Crystal & Symmetry & Method & Heat of formation [eV per atom] & experimental value \\
\hline
HO$_{3}$PSn & Cc, #9 & r2SCAN+rVV10 & -1.67 & - \\
N$_{2}$NbSc & R-3m, #166 & r2SCAN meta-GGA & -1.81 & - \\
alpha-SSn & Pnma, #62 & r2SCAN meta-GGA & -0.49 & formation enthalpy = -100 kJ/mol, or -0.518 eV/atom (298 K) \\
BrCl & Aem2 & r2SCAN+rVV10 & -0.11 & - \\
BaSe2 & C2/c & r2SCAN+rVV10 & -1.63 & - \\
Al$_{2}$LiSbSe$_{2}$ & I-4m2, #119 & r2SCAN+rVV10 & -0.84 & - \\
Ca$_{2}$H$_{7}$Os & Fmm2, #42 & r2SCAN meta-GGA & -0.45 & - \\
GaIr$_{3}$SiY & P-6m2, #187 & r2SCAN meta-GGA & -0.86 & - \\